RuAl, (110) film, about 12 Å thick, with Zr for the outermost Al by DFT-r2SCAN => vacuum work function 4.46 eV
FeCo4 (space group Immm), (001) surface, 12.6 Å film by vdW-DF-cx => vacuum work function 4.11 eV
rock-salt ZrC (space group Fm-3m), (110) surface, 6.7 Å film by optB86b-vdW => vacuum work function 3.31 eV; vs expt.: ZrC (Fm-3m): work function = 3.8 eV
ordered Ta0.5Nb0.5N(100) (space group Imm2), 8.8 Å thick layer by DFT-PBEsol => vacuum work function 4.32 eV
CoNiCuAl3(010) (space group Amm2), 8.2 Å thick layer by DFT-r2SCAN => vacuum work function 4.76 eV
MnP-type platinum monogermanide(010) (space group Pnma), 3.7 Å thick layer by DFT-PBE => vacuum work function 4.88 eV
NbWSi4(100) (space group C2/m), 8.0 Å thick layer by DFT-PBEsol => vacuum work function 4.32 eV
Co2NiSi6 (space group P-3m1), (11-20) surface, 7.5 Å film by DFT-r2SCAN => vacuum work function 5.09 eV
Ta4InTe4Se4 (space group F-43m), (001) surface, 16.8 Å film by DFT-PBEsol => vacuum work function 4.68 eV
marcasite-type copper diselenide(100), 7.6 Å thick layer by DFT-PBE => vacuum work function 4.97 eV
CrB-type calcium monosilicide(001), 11.7 Å thick layer by DFT-PBE => vacuum work function 3.33 eV
pyrite-type palladium diarsenide(001), 11.9 Å thick layer by DFT-PBE => vacuum work function 4.70 eV
trigonal barium disilicide(11-20), 8.2 Å thick layer by DFT-r2SCAN => vacuum work function 3.08 eV
CoAl6(100) (space group I4/mmm), 4.2 Å thick layer by DFT-PBEsol => vacuum work function 4.22 eV
La3Pb7(100) (space group Cmmm), 9.5 Å thick layer by DFT-PBE => vacuum work function 3.48 eV
palladium (Pd), (001)-oriented slab, ca. 14 Å thick, outermost palladium exchanged for platinum by revPBE => vacuum work function 5.55 eV
SnCuO2 (space group P4mm), 2D form, number of layers: 3 by PBE+D3(BJ)+U (remark: doubtful: the k-mesh, or the interpolation on it, may be too coarse) => vacuum work function 5.22 eV
ordered W0.5Mo0.5(001) (space group Imma), 13.3 Å thick layer by DFT-PBEsol => vacuum work function 4.79 eV
η-Ta2N3(100), 8.2 Å thick layer by DFT-PBE => vacuum work function 4.82 eV
B20 ruthenium monosilicide(001), 21.3 Å thick layer by PBE0 => vacuum work function 4.84 eV
Hf2TiN3(100) (space group C2/m), 13.2 Å thick layer by vdW-DF-cx => vacuum work function 2.40 eV
WGeSi(110) (space group I4mm), 11.5 Å thick layer by rev-vdW-DF2 => vacuum work function 4.56 eV
BaSi (space group Cmcm), (100) surface, 5.0 Å film by PBE+D3 => vacuum work function 2.32 eV
Ni2PAs (space group P-6m2), (11-20) surface, 7.0 Å film by DFT-PBEsol => vacuum work function 5.10 eV
B20 PtGa(001), 9.9 Å thick layer by vdW-DF => vacuum work function 4.59 eV
PtNi2, (110)-oriented slab, thickness ≈ 8 Å, indexed as {100} in the underlying cubic cell, Pd substituted for the outermost Pt by DFT-PBEsol => vacuum work function 5.04 eV
TiNiSi2(100) (space group Pmmn), 7.7 Å thick layer by DFT-PBEsol => vacuum work function 4.64 eV
BiSb3Te6, neutral Sb-on-Te antisite (site 3 of 6) in a sheet, 20-atom cell by DFT (LDA) => vacuum work function 5.08 eV
WTa(010) (space group Cmmm), 13.7 Å thick layer by DFT-PBE => vacuum work function 4.78 eV
tungsten digermanide (WGe2) (space group I4/mmm), (110) surface, 7.0 Å thick layer by DFT (LDA) => vacuum work function 4.67 eV
molybdenum diboride (MoB2), (11-20)-oriented slab, slab thickness of about 11 Å by DFT-r2SCAN => vacuum work function 5.26 eV
rock-salt MnO (space group Fm-3m), (001) surface, 13.3 Å film by DFT-PBE (remark: not the ground state) => vacuum work function 3.12 eV